Ruddlesden-Popper Ba4Zr3S10 (I4/mmm) by HSE06 hybrid DFT → theoretical band gap 1.2 eV
Ba2SrI6 (P-62m), +1.6% uniaxial strain along [11-20] by vdW-DF-cx → theoretical band gap 2.9 eV